Computed values

compound & symmetry & method & result \\
\hline
Hg₂ZnTe₃ & Cc, #9 & the study of doping limits (r2SCAN+rVV10, against HSE06's band edges) & n-type Fermi-level pinning position below the conduction band edge -0.206 eV; E_pin(p-type) − E_VBM -0.48 eV \\
Ta₃TeI₇ & P6₃mc, #186 & the study of doping limits (r2SCAN+rVV10, against HSE06's band edges) & n-type Fermi-level pinning position below the conduction band edge -0.13 eV; E_pin(p-type) − E_VBM -0.06 eV \\
Cu₂SiS₃ & Cmc2₁, #36 & the study of doping limits (r2SCAN, against HSE06's band edges) & n-type Fermi-level pinning position below the conduction band edge 1.14 eV; E_pin(p-type) − E_VBM -0.44 eV; higher of the two doping limits, each measured into the gap from its band edge 1.14 eV \\
barium pentatitanate & P2₁/c, #14 & the study of doping limits (r2SCAN, against HSE06's band edges) & n-type Fermi-level pinning position below the conduction band edge -0.02 eV; E_pin(p-type) − E_VBM 2.11 eV \\